DFT results

Formula  System  Method  Remark  Ground-state In partial charge from intrinsic atomic orbitals [e]
all-amorphous HfO2-on-InGa3Zn2O8 stack  In atom (bonded to 7 O at 2.14 to 2.50 Å; 3.0 Å from the defect's centre; 1.7 Å into the amorphous InGa3Zn2O8 from the interface) at a Ga vacancy with added 3 H (charge 0; 2.5 Å into the amorphous InGa3Zn2O8 from the interface) in a stack  DFT-HSE06  one small model of the interface  1.19
all-amorphous Al2O3-on-InGaZnO4 stack  In atom (bonded to 5 O at 2.11 to 2.38 Å; 4.4 Å from the defect's centre; 0.7 Å into the amorphous Al2O3 from the interface) at an O vacancy with added H (charge +3; 3.4 Å into the amorphous Al2O3 from the interface) in a stack  DFT-HSE06  one small model of the interface; includes a wider rearrangement of the stack; atoms move off their sites; the passivant doesn't stay bonded at the defect  1.33